{"compound": "Sn4Ge3", "space_group": "P1, no. 1", "system": "V_Ge^{×} defect (site 6 of 6), Sn-rich limit, 28-atom supercell", "method": "DFT-LDA", "ΔEf [eV]": 1.88}